{"formula": "baddeleyite-type HfO2", "case": "Ba–Lu complex (Ba_Hf–Lu_Hf)", "xc": "HSE06", "remark": "the host may rearrange around Ba_Hf–Lu_Hf(-1)", "metastable E(2−/−) - E_VBM [eV]": 1.88, "metastable E_CBM - E(2−/−) [eV]": 3.80}